At the PBE+D3(BJ) level, rhombohedral HfSSe (R3m, No. 160) (uniaxial [1-100] strain of -2.4%) shows an E(ε) − E(0) of 4.982 meV per atom and a stress along the uniaxial loading direction (positive for tension) of -2.816 GPa.
At the rigid-ion Morse (force field) level, hexagonal germanium dioxide (uniaxial [1-100] strain of -0.75%) shows an E(ε) − E(0) of 0.123 meV per atom and a stress along the uniaxial loading direction (positive for tension) of -0.345 GPa.
At the PET-OMat-S (machine-learned potential) level, hexagonal Sr<sub>5</sub>Bi<sub>3</sub> (P6<sub>3</sub>/mcm, No. 193) (uniaxial [11-20] strain of -0.75%) shows an E(ε) − E(0) of 0.405 meV per atom and a stress along the uniaxial loading direction (positive for tension) of -0.436 GPa.
At the PET-MAD-S 1.6 (machine-learned potential) level, monoclinic ordered Ge<sub>0.75</sub>Si<sub>0.25</sub> (Cm, No. 8) (ε<sub>biax</sub> = +1.5% in the (001) plane) shows an E(ε) − E(0) of 3.942 meV per atom and a direction-averaged in-plane stress σ<sub>ip</sub> (positive for tension) of 1.887 GPa.
At the r2SCAN level, gallium nitride (GaN) (ε<sub>biax</sub> = +3.6% in the (11-20) plane) shows an E(ε) − E(0) of 34.94 meV per atom and a direction-averaged in-plane stress σ<sub>ip</sub> (positive for tension) of 13.52 GPa.
According to PET-OMAD-S+D3(BJ) (machine-learned potential), zinc-blende InP (F-43m) (+0.5% biaxial strain in the (001) plane) has an E(ε) − E(0) of 0.299 meV per atom and a direction-averaged in-plane stress σ<sub>ip</sub> (positive for tension) of 0.405 GPa.
At the PBEsol level, SrCaSi (Pnma) (-1% biaxial strain in the (001) plane) shows an E(ε) − E(0) of 1.310 meV per atom and a direction-averaged in-plane stress σ<sub>ip</sub> (positive for tension) of -0.682 GPa.
According to LDA, Sn3SiGe2 (Imm2) (-1% biaxial strain in the (001) plane) has an E(ε) − E(0) of 1.718 meV per atom and a direction-averaged in-plane stress σ<sub>ip</sub> (positive for tension) of -1.048 GPa.
At the MACE-MPA-0 (machine-learned potential) level, a 2D slab of ordered NbSeS<sub>0.5</sub>Te<sub>0.5</sub> (uniaxial ΔL/L<sub>0</sub> = +2% along the in-plane direction orthogonal to a shortest lattice vector) shows an E(ε) − E(0) of 3.028 meV per atom and a σ<sub>2D</sub> (uniaxial, tensile positive) of 1.388 N/m.
At the MACE-MPA-0 (machine-learned potential) level, rhombohedral manganese orthotellurate (Mn<sub>3</sub>TeO<sub>6</sub>) (R-3, No. 148) (+2% (0001) biaxial strain, out-of-plane dimension fixed) (remark: not the ground state) shows an E(ε) − E(0) of 9.194 meV per atom and a direction-averaged in-plane stress σ<sub>ip</sub> (positive for tension) of 5.471 GPa.
At the PBEsol level, orthorhombic Zr<sub>3</sub>N<sub>2</sub>O<sub>3</sub> (Cmc2<sub>1</sub>, No. 36) (ε<sub>biax</sub> = -2% in the (100) plane) shows an E(ε) − E(0) of 10.75 meV per atom and a direction-averaged in-plane stress σ<sub>ip</sub> (positive for tension) of -5.996 GPa.
At the GFN1-xTB (tight binding) level, a 2D slab of molybdenum diselenide (MoSe<sub>2</sub>) (uniaxial ΔL/L<sub>0</sub> = +2% along the in-plane direction orthogonal to a shortest lattice vector) shows an E(ε) − E(0) of 2.880 meV per atom and a σ<sub>2D</sub> (uniaxial, tensile positive) of 1.379 N/m.
At the GFN1-xTB (tight binding) level, SnSi3C2Ge2 (Cm) (+1% biaxial strain in the (001) plane, other dimensions held) shows an E(ε) − E(0) of 2.604 meV per atom and a direction-averaged in-plane stress σ<sub>ip</sub> (positive for tension) of 2.422 GPa.
According to SevenNet-0 (machine-learned potential), tetragonal Ag<sub>3</sub>CuNi<sub>2</sub>Sn<sub>2</sub> (P-4m2, No. 115) (+1.6% (001) biaxial strain, out-of-plane dimension fixed) has an E(ε) − E(0) of 5.003 meV per atom and a direction-averaged in-plane stress σ<sub>ip</sub> (positive for tension) of 2.917 GPa.
According to PET-MAD-S 1.6 (machine-learned potential), rhombohedral Ge<sub>2</sub>BiSb<sub>3</sub>Te<sub>8</sub> (R3m, No. 160) (ε<sub>biax</sub> = -1% in the (0001) plane) has an E(ε) − E(0) of 0.855 meV per atom and a direction-averaged in-plane stress σ<sub>ip</sub> (positive for tension) of -0.459 GPa.
According to PBEsol, orthorhombic Sn<sub>2</sub>PbSi (Pmm2, No. 25) (uniaxial [010] strain of +0.75%) has an E(ε) − E(0) of 0.339 meV per atom and a stress along the uniaxial loading direction (positive for tension) of 0.419 GPa.